1. Rh2PtGa2 (P-3m1): r2SCAN Rh 4d PDOS per atom integrated over occupied states 8.4, Rh 4d-band center vs. EF (occupied states) -2.10 eV, Pt 5d PDOS per atom integrated over occupied states 9.0, Pt 5d-band center vs. EF (occupied states) -3.30 eV, Ga 4s PDOS per atom integrated over occupied states 1.1, Ga 4s-band center vs. EF (occupied states) -7.16 eV
2. ordered Pd7In0.5Ga0.5 (#123): r2SCAN interband ε2 at 3 eV 10, interband ε2 at 5 eV 5.6
3. ZnAuF6 (P21/c): r2SCAN heat of formation -1.6 eV/atom
4. Y3Zn3Sn2 (Cmcm): r2SCAN Y 4d contribution to N(EF) in states per eV per Y atom 0.84, Zn 3d contribution to N(EF) in states per eV per Zn atom 0.011, Sn 5s contribution to N(EF) in states per eV per Sn atom 0.011, Sn 5p contribution to N(EF) in states per eV per Sn atom 0.15